DFT results

Formula; Symmetry; System; experiment; Functional; Result
Ni₂SeS₃; -; V(Se)⁰ in a sheet, cell size N_atoms = 36; -; HSE06; "calculated widest gap near the Fermi level 0.633 eV; calculated gap between filled and empty levels 0.633 eV"
Ca₂ScBiO₆; P2₁/c, no. 14; -; -; HISS; "calculated widest gap near the Fermi level 4.462 eV; calculated gap between filled and empty levels 4.462 eV"
In₂Te₅; P1, no. 1; -; -; HSE06+D3(BJ); "calculated widest gap near the Fermi level 1.256 eV; calculated gap between filled and empty levels 1.256 eV"
Sc₂Te₃; P1̄, no. 2; As(Te) (site 1 of 6), 1 out of 24; -; r²SCAN; "calculated widest gap near the Fermi level 0.462 eV; calculated gap between filled and empty levels 0.000 eV"
Ga₆PAs₅; P4̄m2, no. 115; P(As)⁰ (site 2 of 3), cell size N_atoms = 24; -; DD-r2SCANH; "calculated widest gap near the Fermi level 1.483 eV; calculated gap between filled and empty levels 1.483 eV"
K₂MgCl₂I₂; I4/mmm, no. 139; Hᵢ⁰, cell size N_atoms = 35; -; HSE06; "calculated widest gap near the Fermi level 3.362 eV; calculated gap between filled and empty levels 3.362 eV; net spin moment of the cell 1 μB"
HgZn3S3Te; P3m1; Se substituting for Te, 1 in 4; -; HSE06; "calculated widest gap near the Fermi level 0.981 eV; calculated gap between filled and empty levels 0.981 eV"
Ga₅Al₂As₂Sb₅; P1, no. 1; -; -; HSE06; "calculated widest gap near the Fermi level 0.824 eV; calculated gap between filled and empty levels 0.824 eV"
triclinic CaSi₂O₅; -; -; -; SCAN+rVV10; "calculated widest gap near the Fermi level 5.728 eV; calculated gap between filled and empty levels 5.728 eV"
AgAlSiO4; I-4; B substituting for Si, 1 in 5; -; r²SCAN; "calculated widest gap near the Fermi level 2.566 eV; calculated gap between filled and empty levels 0.000 eV"
chalcopyrite-type CuPN₂; -; Mo(P), 25% Mo substitution; -; HLE17; "calculated widest gap near the Fermi level 0.231 eV; calculated gap between filled and empty levels 0.231 eV"
SbSeI; P2₁/c, no. 14; S(I), 1 out of 12; undoped SbSeI (Pnma): optical gap 1.63 eV (optical absorption); vdW-DF2; "calculated widest gap near the Fermi level 1.314 eV; calculated gap between filled and empty levels 0.000 eV"